Simulation summary

[HISS+SOC] BaBiS2F (100) surface (P4/nmm, no. 129), 6.3 Å film: ionization potential = 4.57 eV
[HISS] Ag2GeS2Te (010) surface (Imm2, no. 44), 5.9 Å film: ionization potential = 5.84 eV
[HSE] CaSn2S5 (110) surface (P-1, no. 2), 7.7 Å film: ionization potential = 6.92 eV
[HISS+SOC] La2CrO6 (C2/c), (001) surface, 16.0 Å film: ionization potential = 6.42 eV
[GGA-PBEsol] Cu2CdSiSe3Te (Cm), (010) surface, 12.3 Å film: ionization potential = 5.28 eV
[optB86b-vdW] ordered Hf0.4Zr0.6S1.4Se0.6, tin incorporated on the hafnium sublattice (Sn(Hf)) (next to 2 S and 4 Se) in a sheet, 1 in 4: ionization potential = 6.22 eV
[HSE] CsAuF6 (11-20) surface (R-3, no. 148), 8.0 Å film: ionization potential = 10.45 eV
[r²SCAN] GaSiO3 (11-20) surface (P-31m, no. 162), 9.4 Å film: ionization potential = 7.70 eV
[r2SCAN+D3(BJ)+SOC] YScAu2Ge2 (11-20) surface (P3m1, no. 156), 8.7 Å film: ionization potential = 4.01 eV
[HISS] CsGaSe2 (100) surface (C2/c, no. 15), 10.5 Å film: ionization potential = 5.71 eV
[r2SCAN+D3(BJ)] Zr3SSe5 (P31m, no. 157), sheet, 2 layers: ionization potential = 6.08 eV
[r2SCAN+SOC] ZnTe (100) surface (P42/mnm, no. 136), 14.8 Å film: ionization potential = 5.33 eV [measured: ZnTe (cubic): ionisation energy = 5.76 eV (298 K, photoelectric threshold)]
[GGA-PBEsol] Ba4SbBr5 (C2/m), (110) surface, 4.7 Å film: ionization potential = 3.84 eV
[HSE06+D3] ordered BiSbS1.5Te1.5 (P2/m, no. 10), sheet, 1 layer: ionization potential = 5.32 eV
[HISS] Ag2HgSnS3Te (010) surface (Cm, no. 8), 8.2 Å film: ionization potential = 6.87 eV
[DFT-LDA] ordered Ga0.5Al0.5As0.5Sb0.5 (11-20) surface (R3m, no. 160), 6.3 Å film: ionization potential = 5.13 eV
[DFT-LDA] W2SeTe3 (Pmc21), sheet, 2 layers (remark: doubtful): ionization potential = 4.57 eV
[r2SCAN+rVV10] HfTiS4 (C2/m), sheet, 3 layers: ionization potential = 6.40 eV
[HSE] ferroelectric orthorhombic ZrO2 (110) surface, 10.9 Å film: ionization potential = 6.59 eV
[TASK] RaF2 (110) surface (Fm-3m, no. 225), 6.7 Å film: ionization potential = 6.21 eV
[DFT-LDA] Ag3AsSe4 (100) surface (Pmn21, no. 31), 11.9 Å film: ionization potential = 5.10 eV
[HSE] InGa3Se3S, neutral Se vacancy (next to 3 Ga) in a sheet, 48-atom cell (remark: doubtful): ionization potential = 5.92 eV
[TASK] BaGaSnSb3 (010) surface (P21/m, no. 11), 4.5 Å film: ionization potential = 3.66 eV
[rVV10] CdGe2O5 (010) surface (P-1, no. 2), 9.9 Å film: ionization potential = 6.84 eV